Within HSE06, BaLaZnTaO6 (Pc, no. 7) is found to have a cell volume per atom of 13.3 A^3/atom.
Within r²SCAN+rVV10, tin(IV) iodate (P-1, no. 2) is found to have a bulk elastic modulus of 42 GPa.
Within r²SCAN+rVV10, Tl2HfO3 (Pnma, no. 62) is found to have a ΔH_f of -2.18 eV/atom.
CsPt5SbTe2 (Cmmm) was studied in r²SCAN, where its ΔH_f equals -0.39 eV/atom.
Within HSE06, NASICON Na4Hf2Si3O12 is found to have a computed minimum direct band gap of 6.12 eV.
The (100) facet of sulvanite-type copper tantalum telluride was studied in r²SCAN+rVV10, where its surface energy per unit area equals 0.55 J/m².
GaZrF7 (Cmme, no. 67) was studied in r²SCAN, where its magnetic moment per atom equals 0.00 μ_B/atom.
Within r²SCAN, Ru3Ga2Al2 (I4/mmm, no. 139) is found to have a magnetic moment per atom of 0.00 μ_B/atom.
Li4Ca3Si2N6 (C2/m, no. 12) was studied in r²SCAN+rVV10, where its crystal density equals 2.90 g/cm3, its energy relative to competing phases equals -31 meV atom⁻¹ and its cohesive energy per atom equals 4.64 eV/atom.
La2Cu3O6 (Cmmm, no. 65) was studied in r²SCAN+U+rVV10, where its magnetic moment per atom equals 0.00 μ_B/atom.
Within r²SCAN, CaTi8O6 (P2/m, no. 10) is found to have a computed bandgap energy of 0.00 eV.
Within r²SCAN, Pt2PbSn (P-6m2) is found to have a bulk elastic modulus of 127 GPa.